Computed values

Compound & Space group & System & Theory & Result \\
\hline
SeTe & C2/m, #12 & +2% biaxial strain in the (001) plane, other dimensions held & r2SCAN+D3(BJ) & D(E) averaged from about 0.2 eV below to about 0.2 eV above E_F 0.301 states/eV per atom; mean Fermi speed 7.604 10⁵ m/s; energy difference ΔE with respect to the unstrained lattice 6.978 meV atom⁻¹; mean in-plane stress σ_∥ (positive = tensile) 1.747 GPa \\
MnCu2 & Immm & - & DFT-PBEsol & D(E) averaged from about 0.2 eV below to about 0.2 eV above E_F 0.412 states/eV per atom; mean Fermi speed 5.369 10⁵ m/s; spin polarisation of the electronic states near the Fermi level -26.39 %; highest spin magnetic moment among all atomic sites 3.440 μ_B \\
CoNiCu & P4/nmm, #129 & - & DFT (LDA) & D(E) averaged from about 0.2 eV below to about 0.2 eV above E_F 0.932 states/eV per atom; spin polarisation of the electronic states near the Fermi level -61.31 %; highest spin magnetic moment among all atomic sites 1.643 μ_B \\
BaYMn4P4 & P4/mmm & at 6 GPa & PBEsol+SOC & D(E) averaged from about 0.2 eV below to about 0.2 eV above E_F 0.733 states/eV per atom; highest spin magnetic moment among all atomic sites 1.310 μ_B; maximum absolute local orbital moment 0.013 μ_B \\
Mg2Gd3In & Cmmm, #65 & - & BEEF-vdW & D(E) averaged from about 0.2 eV below to about 0.2 eV above E_F 1.013 states/eV per atom; spin polarisation of the electronic states near the Fermi level -27.78 %; highest spin magnetic moment among all atomic sites 6.898 μ_B \\
distrontium iridium tetroxide & I4/mmm, #139 & at 15 GPa & DFT-PBEsol & D(E) averaged from about 0.2 eV below to about 0.2 eV above E_F 0.456 states/eV per atom \\
TaTi3P4 & C2, #5 & at 8 GPa & DFT-r2SCAN & D(E) averaged from about 0.2 eV below to about 0.2 eV above E_F 0.839 states/eV per atom \\
L10 AuCu & P4/mmm, #123 & - & DFT-r2SCAN & D(E) averaged from about 0.2 eV below to about 0.2 eV above E_F 0.289 states/eV per atom \\